Calculations on a H interstitial defect in Ba$_3$W$_2$O$_9$ in R$\bar{3}$c with r2SCAN with HSE06 band edges yield a (+/-) thermodynamic transition level above the valence band edge of 3.83 eV and a (+/-) thermodynamic transition level below the conduction band edge of 1.18 eV. Calculations on N on O's site in CoNbO4 in C2/m (site 4i at 0.26 0 0.64) with r2SCAN with HSE06 band edges yield a spectral width of the emission at T = 300 K (h⁺ capture, initial q = -1) of 0.42 eV.